Computed values

PtSTe (P-6m2, no. 187) by r2SCAN (remark: doubtful: it includes the strain energy of another functional's geometry) → E_f 0.1 eV/atom
In8CuAg3 (C222, no. 21) by r2SCAN → E_f 0.0 eV/atom
AlGa3In2N6 (P3m1, no. 156) by PBEsol → E_f -0.5 eV/atom
V2KO5 (Pmmn, no. 59) by PBEsol → E_f -2.4 eV/atom
RbCsCl8 (Pc, no. 7) by PBE → E_f -0.9 eV/atom
cubic strontium nickel tungstate by LDA (remark: doubtful: the run may have ended in a false, metastable or unconverged electronic or spin state) → E_f -2.6 eV/atom
InBC (P6_3/mmc, no. 194) by PBE → E_f 0.4 eV/atom
Sn2Si3C5 (R3m, no. 160) by PBE+D3(BJ) (remark: doubtful: it includes the strain energy of another functional's geometry) → E_f 0.3 eV/atom
InGa3B2Sb6 (P3m1) by optB88-vdW → E_f 0.2 eV/atom
SnPbCs2ICl5 (Pmmm, no. 47) by rSCAN (remark: doubtful: it includes the strain energy of another functional's geometry) → E_f -1.6 eV/atom
AlNiAgPt (Pmmm, no. 47) by PBEsol → E_f -0.4 eV/atom
Al7P2As5 (R3m, no. 160) by r2SCAN → E_f -0.7 eV/atom